First-principles data

When a Mg atom occupying a Ga lattice site (site 1 of 3) in Ga3Al5N7As in #8 (1 in 6) is calculated with r²SCAN, the cell parameter a is 21.89 Å, the b is 3.187 Å, the lattice parameter c is 5.656 Å, the mean dopant–neighbour distance over the 4 closest atoms is 2.109 Å and the volumetric strain based on volume per atom is -0.134 %.
When the Ag-Au-Al compound Ag5Au3Al6 in #38 is calculated with mBEEF (remark: doubtful: it includes the strain energy of another functional's geometry), the enthalpy of formation is -0.29 eV atom⁻¹.